Ce2MgN2Se2 in C2/m by r²SCAN -> mean Bader basin volume (Ce) 18.1 Å³, mean Bader basin volume (Mg) 5.5 Å³, mean Bader basin volume (N) 14.1 Å³, mean Bader basin volume (Se) 31.4 Å³
intermetallic Nb₆RuPd in Pm-3 by r²SCAN -> mean Bader basin volume (Nb) 15.8 Å³, mean Bader basin volume (Ru) 21.7 Å³, mean Bader basin volume (Pd) 20.8 Å³
SnBi2As3 in I4/mmm by r2SCAN+rVV10 -> mean Bader basin volume (Sn) 23.0 Å³, mean Bader basin volume (Bi) 25.7 Å³, mean Bader basin volume (As) 26.4 Å³
indium tin telluride In₂SnTe₂ in C2/m by r2SCAN+rVV10 -> mean Bader basin volume (In) 28.7 Å³, mean Bader basin volume (Sn) 27.7 Å³, mean Bader basin volume (Te) 39.4 Å³
europium aluminum phosphide Eu₃Al₂P₄ in C2/c by r²SCAN -> mean Bader basin volume (Eu) 20.9 Å³, mean Bader basin volume (Al) 6.5 Å³, mean Bader basin volume (P) 34.1 Å³
intermetallic Fe₂Pd₉Sn in P4/mmm by r²SCAN -> mean Bader basin volume (Fe) 10.9 Å³, mean Bader basin volume (Pd) 15.8 Å³, mean Bader basin volume (Sn) 15.3 Å³
potassium gadolinium selenide KGdSe₄ in P4/nbm by r2SCAN+rVV10 -> mean Bader basin volume (K) 21.4 Å³, mean Bader basin volume (Gd) 17.0 Å³, mean Bader basin volume (Se) 30.5 Å³
C₂H₈NO₃P in P2₁2₁2₁ by r2SCAN+rVV10 -> mean Bader basin volume (C) 9.4 Å³, mean Bader basin volume (H) 4.4 Å³, mean Bader basin volume (P) 3.5 Å³, mean Bader basin volume (O) 17.7 Å³, mean Bader basin volume (N) 13.2 Å³